Calculated properties

With GGA-PBEsol, we obtain for β-TaNO a lowest zone-center optical phonon frequency (negative if imaginary) of 130.6 cm^-1, an average high-frequency dielectric constant of 8.876 and a direction-averaged n(0) of 2.979.
Calculations on Ca2CO4 (space group Pnma) (on the lattice of Ca2SiO4) with r²SCAN yield a lowest zone-center optical phonon frequency (negative if imaginary) of 59.98 cm^-1, an average high-frequency dielectric constant of 2.920 and a direction-averaged n(0) of 1.709.